Calculated properties

We ran r2SCAN meta-GGA on Y9AgPd5Cu3 in Cm, No. 8 (dopants far apart) and found that its d_min(Ag–Ag) is 4.941 Å.

We ran r2SCAN meta-GGA on W3AgRh8 in P1, No. 1 (closely spaced impurity pair) and found that its d_min(Ag–Ag) is 2.693 Å.